## Tl2SrNpSe4 (P2/m)
r2SCAN+rVV10 results
principal EFG component Vzz at the Sr site: 2.66 ×10²¹ V/m²
Sr quadrupolar asymmetry parameter ηQ: 0.78
modulus of the strontium nuclear quadrupole coupling e²Qq/h: 19.6 MHz
highest ν_NQR(Sr): 3.10 MHz

## SrAg5Al2 (Immm)
r2SCAN results
principal EFG component Vzz at the Sr site: -3.53 ×10²¹ V/m²
Sr quadrupolar asymmetry parameter ηQ: 0.34
modulus of the strontium nuclear quadrupole coupling e²Qq/h: 26.1 MHz
highest ν_NQR(Sr): 4.30 MHz
principal EFG component Vzz at the Al site: -1.94 ×10²¹ V/m²
Al quadrupolar asymmetry parameter ηQ: 0.93